With DFT (PBEsol), we obtain for an erbium-on-calcium substitution in powellite (calcium molybdenum oxide) (site fraction 1/4) an a-axis length of 5.194 Å, a cell parameter along the c axis of 11.24 Å, an average nearest-neighbor distance at the 8-coordinate dopant site of 2.389 Å and a lattice volume change on a per-atom basis of -0.970 %. With r2SCAN meta-GGA, we obtain for the (100) facet of Y-Sn compound Y₅Sn₃ [I4/mcm] (11.9 Å thick) a work function φ of 3.56 eV.